{"compound": "solid Ni(C4H7N2O2)2 (C4H7N2O2 has SMILES CC(=N[O-])C(C)=NO)", "system": "molecular crystal, space group C2/c", "method": "r2SCAN+rVV10//rev-vdW-DF2", "remark": "the same calculation in rev-vdW-DF2 missed its lab check on differences between like compounds; melting and decomposition are ignored; the crystal has an imaginary mode", "log10 of the vapor pressure in Pa at 25 °C": -12.1, "log10 of the vapor pressure in Pa at 200 °C": -1.6, "log10 of the vapor pressure in Pa at 250 °C": 0.1, "log10 of the vapor pressure in Pa at 300 °C": 1.5, "temperature giving 1 Torr saturation vapor pressure over the solid [K]": 601}